Crystal & Symmetry & Case & Functional & Remark & Result & observed \\
\hline
amorphous In-Ga-Zn oxide (In:Ga:Zn = 3:2:1) & - & In atom (with a share of the trapped electrons; neighbours O at 2.11, 2.12, 2.21, 2.48 and 2.48 Å; nearest metal In at 3.02 Å; 4.49 Å from the defect) at an O vacancy holding one H (charge -1; as H on metal; the missing O was bonded to 2 In, 1 Ga and 1 Zn; nearest metals Zn at 1.8 Å, Ga at 2.0 Å, In at 2.2 Å, In at 2.6 Å and In at 3.3 Å) & HSE06 on r2SCAN geometries & such values missed their lab check, which had only other elements; a learned potential made the glass; it may ionize in a larger cell; metals trap two of the electrons, and in HSE06 such forms are almost never as stable as charge +1; includes a lasting rearrangement of the glass; the sign means little, as η is near 1 & quadrupole coupling C_Q of ¹¹⁵In -194 MHz; field-gradient asymmetry η 0.95 & - \\
a-InGaZnO (In:Ga:Zn = 2:3:1) & - & Ga atom (with a share of the trapped electrons; neighbours O at 1.87, 1.87 and 1.88 Å; nearest metal Ga at 2.44 Å; 1.56 Å from the defect) at an O vacancy (charge 0; the missing O was bonded to 2 Ga and 1 Zn; nearest metals Ga at 1.6 Å, Ga at 1.7 Å, Zn at 2.7 Å, Ga at 3.4 Å and Zn at 3.5 Å) & r2SCAN meta-GGA & such values missed their lab check; a learned potential made the glass & quadrupole coupling C_Q of ⁷¹Ga -18.8 MHz; field-gradient asymmetry η 0.58 & - \\
zinc-blende ZnS & - & copper substituting for zinc, total spin moment of 1 μB in the 0 charge state and 0 μB in the -1 charge state & r2SCAN meta-GGA & this method missed its lab check & transition level above valence band (0/-1) 0.72 eV; transition level below conduction band (0/-1) 1.99 eV & ZnS (zinc blende, F-43m): defect level above the valence band = 1.2 eV (for Cu, acceptor) \\
Co_2 cluster on α-cristobalite SiO2(101) with 4.9 single silanols per nm² & - & lowest-energy isomer identified, without surface reaction & DFT (PBEsol) & the same calculation in r2SCAN+rVV10 missed its lab check & binding energy per atom against isolated adatoms (positive if bound) 1.45 eV; energy to detach one atom as an isolated adatom 2.90 eV; energy per atom relative to the bulk metal 3.56 eV; binding energy per atom against free atoms (positive if bound) 2.26 eV & - \\
Si(100)(2×1)-Cl, one Cl atop each dimer atom & - & etch step (*Si)2(*SiCl)SiCl + F(g) → (*Si)2SiClF + *SiCl• (F• breaking the Si-Si dimer bond), surface unit cell of 1.18 nm² & r2SCAN+rVV10 & - & length of the new Si-F bond in the product 1.61 Å & - \\
m-HfO2 & - & complex formed by scandium substituting for hafnium and aluminum substituting for hafnium, charge -1, spin 1/2, about C1 symmetry, nucleus: Hf with 7 O at 2.07 to 2.22 Å, 3.14 Å from the atom with the most spin & DD-PBE0 on HSE06 geometries & this charge is never the stable one; the isotropic part lacks core polarization & isotropic ¹⁷⁷Hf hyperfine coupling a -7.27 MHz; axial ¹⁷⁷Hf hyperfine coupling b (A∥ = a + 2b) -0.30 MHz & - \\
TaN(100) (cubic, clean, distorted) & - & Cl atom (in ClSi; bonded to Si, and to Ta of the surface) of reacted SiCl2 (split into ClSi (on N and Ta) and Cl (on Ta)), areal coverage of 0.65 per square nanometer & r2SCAN on r2SCAN+rVV10 geometries & the thin slab distorts; the surface is metastable, as it has a lower form; includes a rearrangement of the slab; other products may be lower & Bader charge of Cl (ground state) -0.74 e; Bader charge of Cl (with the core hole, counting its charge) -0.09 e; adsorbate's gain of Bader electrons with the core hole (which overstates the charge transfer) 0.52 & - \\
reaction Mo(N(CH3)2)4* → Mo(N(CH3)2)3* + N(CH3)2* on Si-terminated tetragonal MoSi2(112) precovered with 1.2 N(CH3)2 per nm² & - & 1.65 nm² surface supercell & RPBE//rev-vdW-DF2 & this method puts whole depositions too far uphill & reaction energy (each species adsorbed separately) -2.73 eV & - \\
bare TiSi2 (001) substrate (C54 phase) & - & C atom (bonded to 3 H and C; one of 2 alike) of intact adsorbed iPrOH, areal coverage of 0.64 per square nanometer & r2SCAN ΔSCF on r2SCAN+rVV10 geometries & not checked against measurements; the thin slab distorts; the surface is metastable, as it has a lower form & initial-state part of the C 1s shift (relative to C bonded to 3 H and C in gaseous iPrOH, a mean over 2 such atoms, after adding the adsorbate-free surface's work function) 1.04 eV & - \\
SiBCN (amorphous, 8 at% H, model formula Si28B24N54C8H10) & - & one Xe atom, site of lowest insertion energy in one supercell, nearest atom of the unperturbed glass 2.94 Å from its center, tightest contact Xe–H 2.95 Å, thermal motion neglected & r2SCAN+rVV10 & the glass is a bond-switching model & Bader charge of Xe 0.02 e; largest displacement of an atom of the glass 1.49 Å; strain energy of the glass -0.03 eV & - \\
Si2N2O/Si(001) stack & - & Si atom (bonded to 2 N at 1.74 to 1.76 Å and 2 Si at 2.29 to 2.43 Å; 1.0 Å from the defect's centre; 2.6 Å into the amorphous Si2N2O from the interface) at an N vacancy (charge -1; 3.2 Å into the amorphous Si2N2O from the interface) in a stack & r2SCAN ΔSCF on HSE06 geometries & atoms' shifts narrowly missed their lab check; one small model of the interface; the frozen core made Si's shifts 12% too large in test molecules & core-level Si 2p binding-energy shift (relative to the same atom without the defect) -1.43 eV & - \\
monoclinic Ga2O3 & - & bismuth substituting for gallium, 6-coordinate Ga site, mean Ga–O bond length 2.00 Å, spin-only moments 1 μB (charge +1) and 0 μB (charge 0) & r2SCAN meta-GGA & - & mass-weighted displacement ΔQ between the charge states (+1/0) 1.79 amu^½ Å; largest displacement of an atom between the charge states (+1/0) 0.13 Å & - \\
zinc-blende InP & - & complex formed by interstitial hydrogen and tin substituting for indium, charge 0, C3v symmetry, local vibrational mode: the 3rd highest of 4, mostly of atoms other than the defect's H, 2-fold degenerate & r2SCAN meta-GGA & may lie within the host's longitudinal optical band & harmonic wavenumber 354 cm-1; harmonic wavenumber (64-site cell, one k-point) 352 cm-1 & - \\
the reaction Ni(CH3N(CH3)CH2CHN(CH3)CH3)Cl2* → NiCl2* + CH3N(CH3)CH2CHN(CH3)CH3* on Ni-terminated δ-Ni2Si(100) (axes b < a < c) & - & - & harmonic transition-state theory on rev-vdW-DF2 & this method missed its lab check on barriers & log10 of the forward rate constant in s⁻¹ (200 °C) 11.9; log10 of the forward rate constant in s⁻¹ (300 °C) 12.1; log10 of the forward rate constant in s⁻¹ (400 °C) 12.2; log10 of the backward rate constant in s⁻¹ (300 °C, per site at unit coverages) 8.4 & - \\
otherwise clean Ge(001)-2×1 & - & reaction Al(CH3)2* → AlCH3* + CH3* (decomposition of an adsorbed fragment; the group's CH3 moves to a surface Ge atom that is three or more bonds from its site, and its Al atom bonds to a surface Ge atom that is bonded to its site) at neighbouring atoms of two dimers in one row (Ge-Al(CH3)2 and Ge-CH3), 2.56 nm² cell & rev-vdW-DF2//r2SCAN+rVV10 & not checked against measurements; the initial surface has a lower form; the surface rearranged as it relaxed & reaction energy (to the product, at the best site found) -0.31 eV & - \\
wurtzite AlN & P63mc, hexagonal & native aluminum interstitial, total magnetic moment 0 μB for q = +3 and 1 μB for q = +2, metastable configuration at q = +2 & r2SCAN meta-GGA & one charge is never the lowest (negative U); this method missed its lab check & transition level above valence band (+3/+2) 3.13 eV; transition level below conduction band (+3/+2) 1.77 eV & - \\
AlH(CH3)2* → AlH(CH3)* + CH3* step on Al-terminated RuAl(100) already holding 11.2 CO* per nm² & - & 1.07 nm² surface supercell & harmonic transition-state theory on r2SCAN+rVV10//rev-vdW-DF2 & the same calculation in rev-vdW-DF2 missed its lab check on clean surfaces' barriers; the layer rearranges into a higher form than its reference, and a lower one may exist; an adsorbed state may be short-lived; the barrier may be too low, as DFT didn't follow the whole path & log10 of the backward rate constant in s⁻¹ (300 °C, per site at unit coverages) 4.7 & - \\
reaction Ir(EtCp)(CO)2* + O* → Ir(cyclo[C(CHCH3)CHCHCHCH])(CO)2* + OH* on Ir(111) precovered with 7.4 O per nm² & - & 1.61 nm² surface supercell & harmonic transition-state theory on optB88-vdW//rev-vdW-DF2 & the same calculation in rev-vdW-DF2 missed its lab check on clean surfaces' barriers; may be too fast, as any rise to the separated fragments isn't counted & log10 of the forward rate constant in s⁻¹ (200 °C, per site at unit coverages) 2.1; log10 of the forward rate constant in s⁻¹ (300 °C, per site at unit coverages) 4.0; log10 of the forward rate constant in s⁻¹ (400 °C, per site at unit coverages) 5.3 & - \\
the product complex of the gas-phase reaction Hf(MeCp)2(CH3)2 + SiH(NH2)3 → HfH(MeCp)2(CH3) + Si(CH3)(NH2)3 & - & singlet; second reactant: a molecular model of a hydride on nitride; surface modeled: silicon nitride & ωB97X-D3(BJ) & - & Hf-C distance (bond that the reaction breaks) 4.29 Å; Hf-C Mayer bond order (bond that the reaction breaks) 0.00; Si-H distance (bond that the reaction breaks) 2.74 Å; Si-H Mayer bond order (bond that the reaction breaks) 0.05; Hf-H distance (bond that the reaction forms) 1.87 Å; Hf-H Mayer bond order (bond that the reaction forms) 0.90 & - \\
conversion of adsorbed 1,3-cyclohexadiene into cyclo[CH2CHCHCHCHCH]* and H* on Rh(111) precovered with 3.0 CH2CHCH2/nm² & - & 1.01 nm² cell, chd: 1,3-cyclohexadiene & harmonic transition-state theory on rev-vdW-DF2 & this method missed its lab check on clean surfaces' barriers; the barrier may be too high, as the path starts above the reactants' lowest state; the layer rearranges into a higher form than its reference, and a lower one may exist; any barrier to entering the layer is left out; may be too fast, as any rise to the separated fragments isn't counted & log10 of the reaction probability per collision from the gas (300 °C, if the layer doesn't block it) 0.0 & - \\
outward migration of atomic oxygen at the aluminum-terminated (100) surface of NiAl & - & O coverage 10.6 atoms/nm² (7 per cell), most weakly bound atom moving from its most stable subsurface site (depth ≤ 2.15 Å) to its most stable surface site, the rest staying adsorbed & rev-vdW-DF2 & not checked against measurements; the layer reconstructs the surface, and other reconstructions may be lower; a whole plane shifted sideways, so it may depend on the slab's size; metastable, as a structure with a displaced host atom lies lower; a lower minimum on the inner side makes the barrier from there higher; the saddle leads to a state with a displaced host atom; not the effective barrier, as the route passes a lower minimum that would trap the atom & energy of the saddle point relative to the starting site (without zero-point energy) 0.10 eV & - \\
hydroxyl-terminated α-Al2O3(0001) at a bridging OH coverage of 15.3 nm⁻² & - & O atom (in C5O5W; bonded to C; 5.6 Å above the adsorbate-free surface's top heavy atom) of the adsorbed product of the step W(CO)6 → W(CO)5* + CO, areal coverage of 0.73 per square nanometer & PBEsol ΔSCF on r2SCAN+rVV10 geometries & its lab check passed, but had no case like this; the product may have lower forms & core-level O 1s binding energy (from the vacuum level of the adsorbate-free surface, calibrated to one measured line) 536.93 eV; core-level O 1s binding-energy shift (relative to the substrate's own line) 2.59 eV & - \\
protonolysis reaction SiF4(g) + PH3(g) → PH2SiF3(g) + HF(g) & - & - & PBE0-D3(BJ)//ωB97X-D3(BJ) & the same calculation in ωB97M-V missed its lab check on activation energies & activation enthalpy at 298 K (from separated reactants, singlet path) 214.1 kJ/mol & - \\
non-crystalline In-Ga oxide of metal composition In:Ga = 1:5 & - & O atom (bonded to 1 In and 2 Ga; 2.82 Å from the defect) at interstitial H (charge -1; as H on metal; nearest metals Ga at 1.6 Å, Ga at 2.3 Å, Ga at 2.4 Å, Ga at 2.9 Å and In at 3.2 Å) & r2SCAN meta-GGA & such values missed their lab check; a learned potential made the glass; usually not the lowest form at this charge & quadrupole coupling C_Q of ¹⁷O 6.01 MHz; field-gradient asymmetry η 0.46 & - \\